Fe$_{4}$Rh$_{5}$Zn(110) surface in P4/mmm (6.3 Å film) was studied in HSEsol (remark: doubtful: it includes the strain energy of another functional's geometry), where its surface energy per unit area equals 2.40 J/m².

The (010) surface of LaCrOSe2 in C2/m (3.9 Å film) was studied in HSE, where its net magnetic moment μ equals 0.60 μ_B/atom.

Ca$_{3}$Ga$_{4}$Si$_{2}$(001) surface in C2/m (16.5 Å film) was studied in HISS, where its calculated band gap equals 0.00 eV.

SrCa$_{3}$Au$_{8}$Al$_{4}$ in Imm2 was studied in r²SCAN, where its ρ equals 9.043 g cm⁻³, its nearest-neighbor distance averaged over all atoms equals 2.766 angstrom, its a-axis length equals 4.457 angstrom, its lattice parameter b equals 20.17 angstrom, its c-axis length equals 7.727 angstrom and its average bond length from Ca to its 8 closest atoms equals 3.157 angstrom.

Within GGA-PBEsol, Zr8PdPt7Sn2Ge2Si4 in Cm is found to have a conduction-band effective mass of 0.97 m_0.

Within HSEsol, Pt$_{2}$Pd$_{8}$Bi(100) surface in C2/m (20.7 Å film) is found to have a calculated band gap of 0.00 eV.

Within r²SCAN, a thin (110)-oriented layer of TiRu$_{2}$Ge (about 8 Å thick, with Si for the outermost Ge) is found to have an average DOS within approximately ±0.2 eV of the Fermi level of 0.470 states/eV per atom.

Within r²SCAN, RbGdTe$_{4}$(100) surface in P4/nbm (13.5 Å film) is found to have an E$_{vac}$ − E$_{CBM}$ of 3.61 eV.

Within HSE12s, neutral H at an interstitial site (H$_\text{i}$) in Hf$_{6}$Al$_{2}$N in Fm-3m (36-atom cell) is found to have an average DOS within approximately ±0.4 eV of the Fermi level of 0.598 states/eV per atom.

Within HSE, ZrHgS$_{2}$(100) surface in C2/c (6.2 Å film) is found to have an ionization energy of 5.82 eV.

Within HSE, a neutral Na vacancy (8-fold site) in Na2PtTe2 in Cmc21 (30-atom cell, from the pure elements) (remark: doubtful: it includes the strain energy of another functional's geometry) is found to have a formation enthalpy of 2.27 eV.

Within r²SCAN, a neutral Zn vacancy (5-fold site) in CuZn2WO6 in P1 (30-atom cell, from the pure elements) is found to have a formation enthalpy of 4.30 eV.